| Formula | Space group | Case | Method | Ionization energy [eV] |
|---|---|---|---|---|
| YF3 | P-3m1 | (10-10)-oriented surface, slab thickness = 6.8 Å | PBE0@PBE | 11.1 |
| CuPt-ordered In0.5Al0.5P | - | (11-20)-oriented surface, slab thickness = 4.0 Å | DFT (PBE) | 5.7 |
| SnO2 | - | (001)-oriented film, about 8 Å thick, with selenium in place of the outermost oxygen | DFT (PBEsol) | 5.9 |
| Ga3AsSb2 | P3m1 | (11-20) surface, 6.3 Å film | DFT (PBE) | 4.6 |